First-principles data

We ran hybrid DFT (HSE06) on the Mg_Al-Mg_Al associate in θ-Al2O3 [No. 12] (charge state +1, total spin 3/2, Al sites with CN = 4 (avg. Al–O 1.77 Å) and CN = 6 (avg. 1.93 Å), point group ≈ C1) and found that its total aluminum spin population is -0.04 electrons, its total magnesium spin population is -0.01 electrons and its total oxygen spin population is 3.06 electrons.
When the Hf_Al-Va_N associate in AlN (q = -1, S = 1/2, approximately C1 symmetry) is calculated with hybrid DFT (HSE06), the total aluminum spin population is 0.43 electrons, the total hafnium spin population is 0.33 electrons and the total nitrogen spin population is 0.23 electrons.